Ga2 S1 Se2 in Imm2, #44
functional: rev-vdW-DF2
calculated band gap: 1.11 eV

Na2CdSnS4 in I-4, temperature: 100
functional: self-consistent phonons (a learned potential corrected by r2SCAN+rVV10, on DFT's structure as the potential relaxed it when warm)
lowest static frequency in the superlattice at 100 K by SCPH in a potential corrected to r2SCAN: -15 cm⁻¹
static frequency of the softest mode that doubles the cell at 100 K by SCPH in a potential corrected to r2SCAN: -8 cm⁻¹
static frequency of the lowest optical mode at Γ at 100 K by SCPH in a potential corrected to r2SCAN: 75 cm⁻¹
static frequency of the lowest optical mode at Γ, if it's polar, at 100 K by SCPH in a potential corrected to r2SCAN: 75 cm⁻¹
anharmonicity σ, with zero-point motion, at 100 K by SCPH in a potential corrected to r2SCAN: 0.22
volume at 100 K by SCPH in a potential corrected to r2SCAN: 25.65 Å³ per atom

wurtzite-derived Mg2PN3
functional: r2SCAN's bands fitted to HSE06's (with spin-orbit coupling)
band gap of the bands used, in HSE06 with spin-orbit coupling: 5.11 eV

Fe1 Pd7 in I4/mmm, #139
functional: r2SCAN+rVV10
density: 11.48 g/cm³
energy above competing phases: 5 meV/atom
cohesive energy: 4.60 eV/atom
states at Fermi level: 0.72 per eV per atom

La3 S1 Te2 in P-3m1, #164
functional: DFT (PBEsol)
volume: 29.7 Å³/atom

Al9 Na2 Pt3(100) slab in Cmcm, #63
functional: DFT (r2SCAN)
surface energy: 1.11 J/m2

CaTi2SnO6 in Amm2
functional: hybrid DFT (HSE06)
calculated least direct gap: 2.87 eV
calculated band gap with spin-orbit coupling: 2.87 eV

Ni2 Pd1 S4(001) slab in Imma, #74
functional: r2SCAN+rVV10
surface energy: 0.89 J/m2